DFT results

MEAM (force field) gives monoclinic C2 Si3 (space group Cm) (ε_biax = +1.6% in the (001) plane) (remark: doubtful: it relaxed to a cell whose proportions differ from the given one's by over 8%; without LO-TO splitting) a top zone-centre optical mode of 1284 cm^-1.
r2SCAN gives rhombohedral As2 Ga3 In2 Sb3 (space group R3m) (ε_biax = +1% in the (10-10) plane) (remark: without LO-TO splitting) a top zone-centre optical mode of 246 cm^-1.